Calculated properties

HSE06 + transition-state theory with r²SCAN prefactors predicts that oxygen vacancy (V_O) in amorphous indium zinc oxide with In:Zn = 5:1 (sample #6, 174 atoms) (remark: a learned potential made the glass; not checked against measurements) has an effective activation energy of defect diffusion, charge state +2, 100 to 400 °C of 1.28 eV and a log10 of the pre-exponential factor of the diffusion coefficient in cm²/s, q = +2, from 100 to 400 °C of -1.1.